Simulation summary

With DFT-PBEsol, we obtain for Mg5SSe4 (space group I-4m2) (remark: doubtful) a hole eff. mass (directional harmonic avg.) of 0.536 mₑ.

With DFT (LDA), we obtain for rhombohedral ordered Al0.8Ga0.2N (space group R-3m, rhombohedral) a hole eff. mass (directional harmonic avg.) of 0.994 mₑ.

Calculations on BaCaTi2O6 (space group Amm2) (on the lattice of BaSrTi2O6) with PBE+U yield a hole eff. mass (directional harmonic avg.) of 1.264 mₑ.

With DFT-PBEsol, we obtain for monoclinic GeO8Si2Zr (space group C2, monoclinic) (remark: doubtful) a hole eff. mass (directional harmonic avg.) of 3.122 mₑ.

Calculations on Ba2ScNbO6 (space group P4/mmm) (-2% biaxial strain in the (001) plane) with optB88-vdW (remark: doubtful) yield a hole eff. mass (directional harmonic avg.) of 1.645 mₑ.

Calculations on trigonal ordered In0.25Ga0.75S (space group P3m1, trigonal) with PBE+D3(BJ) yield a hole eff. mass (directional harmonic avg.) of 0.353 mₑ, a G_Hill of 20.23 GPa, an isotropic Young's modulus in the Voigt–Reuss–Hill (VRH) scheme of 50.53 GPa, an elastic modulus C11 of 99.46 GPa and an elastic modulus C12 of 29.25 GPa.

With DFT-PBE, we obtain for trigonal BaCaMgO8Si2Sr (space group P3m1, trigonal) (-1.5% [0001] uniaxial strain) (remark: doubtful) a hole eff. mass (directional harmonic avg.) of 2.916 mₑ.

Calculations on trigonal Ga3In2N6Sc (space group P3m1, trigonal) (same cell size and shape as In2Ga3AlN6) with RPBE yield a hole eff. mass (directional harmonic avg.) of 0.593 mₑ.

With DFT (LDA), we obtain for trigonal Al2AsInP2 (space group P3m1, trigonal) a hole eff. mass (directional harmonic avg.) of 0.218 mₑ.

Calculations on monoclinic CdMgO4Zn2 (space group Pm, monoclinic) (-1% [001] uniaxial strain) with PBE+D3 yield a hole eff. mass (directional harmonic avg.) of 0.558 mₑ.

With DFT-PBEsol, we obtain for monoclinic GeN4SiSn2 (space group Cm, monoclinic) a hole eff. mass (directional harmonic avg.) of 0.616 mₑ.

Calculations on cubic O4SiTi (space group F-43m, cubic) with DFT-PBE (remark: doubtful) yield a hole eff. mass (directional harmonic avg.) of 1.665 mₑ.

With DFT-r2SCAN, we obtain for hexagonal F4NaSc (space group P-6, hexagonal) ((11-20) in-plane biaxial strain of -1%) (remark: doubtful) a hole eff. mass (directional harmonic avg.) of 5.638 mₑ.

Calculations on orthorhombic InLuN3Sc (space group Imm2, orthorhombic) with DFT-PBEsol (remark: doubtful) yield a hole eff. mass (directional harmonic avg.) of 0.587 mₑ.

Calculations on rhombohedral ordered PbSe0.5Te0.5 (space group R-3m, rhombohedral) with DFT-PBE (remark: doubtful) yield a hole eff. mass (directional harmonic avg.) of 0.132 mₑ.

With WC, we obtain for KLiNb2O6 (space group R3m) (R3m order with 70% unlike pairs) a hole eff. mass (directional harmonic avg.) of 2.130 mₑ.

With rVV10, we obtain for monoclinic Br2Cl2MnZn (space group C2/m, monoclinic) (remark: doubtful) a hole eff. mass (directional harmonic avg.) of 1.197 mₑ.

With DFT-PBE, we obtain for tetragonal HfO9Sr3Ti2 (space group P4/mmm, tetragonal) ((001) in-plane biaxial strain of +0.75%) (remark: doubtful) a hole eff. mass (directional harmonic avg.) of 1.319 mₑ.

Calculations on rhombohedral ordered RuGe0.125Si0.875 (space group R3, rhombohedral) with vdW-DF-cx (remark: doubtful: the gap is so narrow that the bands may be inverted) yield a hole eff. mass (directional harmonic avg.) of 1.521 mₑ.

With BLYP, we obtain for monoclinic Ba2Bi2O5 (space group P2_1/c, monoclinic) ((001) in-plane biaxial strain of +2.4%) a hole eff. mass (directional harmonic avg.) of 1.606 mₑ.

Calculations on orthorhombic O4PbTi (space group Cmmm, orthorhombic) ((001) in-plane biaxial strain of -1.2%) with DFT (LDA) yield a hole eff. mass (directional harmonic avg.) of 1.689 mₑ, a strain energy of 3.572 meV atom⁻¹ and an average in-plane stress (tensile positive) of -3.696 GPa.

With DFT-r2SCAN, we obtain for orthorhombic Cd2Mg3S8Zn3 (space group Cmm2, orthorhombic) (same cell size and shape as Mg3Cd2Zn3Se8) a hole eff. mass (directional harmonic avg.) of 0.540 mₑ.

With DFT-PBE, we obtain for monoclinic Al2Ga3InP6 (space group Pm, monoclinic) (+1% [010] uniaxial strain) (remark: doubtful) a hole eff. mass (directional harmonic avg.) of 0.251 mₑ.

Calculations on orthorhombic HfO6Pb2Sn (space group Pmm2, orthorhombic) with DFT-PBEsol (remark: doubtful) yield a hole eff. mass (directional harmonic avg.) of 0.922 mₑ.

With DFT-PBE, we obtain for orthorhombic ordered Ta0.5Nb0.5N (space group Imm2, orthorhombic) a hole eff. mass (directional harmonic avg.) of 0.170 mₑ.

Calculations on monoclinic ordered Si1.5Ge1.5N4 (space group Pm, monoclinic) ((001) in-plane biaxial strain of -2.4%) with DFT-PBE (remark: doubtful) yield a hole eff. mass (directional harmonic avg.) of 6.088 mₑ and a strain energy of 17.29 meV atom⁻¹.

With DFT (LDA), we obtain for rhombohedral GeI3Na (space group R3m, rhombohedral) a hole eff. mass (directional harmonic avg.) of 0.101 mₑ.

Calculations on Sr2ZrTiO6 (space group I4/m) with DFT-PBE (remark: doubtful) yield a hole eff. mass (directional harmonic avg.) of 1.909 mₑ.

Calculations on trigonal MoSe6Te2W3 (space group P3m1, trigonal) ((0001) in-plane biaxial strain of +1.5%) with GLLB-SC yield a hole eff. mass (directional harmonic avg.) of 0.889 mₑ.

With WC, we obtain for monoclinic ordered Cd0.25Zn0.75Te (space group Cm, monoclinic) ((001) in-plane biaxial strain of -2.25%) a hole eff. mass (directional harmonic avg.) of 0.191 mₑ, a strain energy of 6.441 meV atom⁻¹ and an average in-plane stress (tensile positive) of -1.542 GPa.

Calculations on tetragonal MgMoO6Pb2 (space group I4/m, tetragonal) ((001) in-plane biaxial strain of -1%) with DFT-PBE yield a hole eff. mass (directional harmonic avg.) of 0.516 mₑ, a strain energy of 1.590 meV atom⁻¹ and an average in-plane stress (tensile positive) of -1.788 GPa.

Calculations on cubic KBH4 (space group F-43m) with DFT-r2SCAN yield a hole eff. mass (directional harmonic avg.) of 1.550 mₑ.